Calculated properties

nickel oxide (Ni2O3) [R-3c, #167] was studied in r2SCAN+U, where its B_0 equals 205 GPa.
Within r2SCAN+U, beryllium aluminum vanadium oxide (Be3AlV2O8) [P2_1/m, #11] (remark: the magnetic order is undecided) is found to have a magnetic moment per atom of 0.1 Bohr magnetons per atom.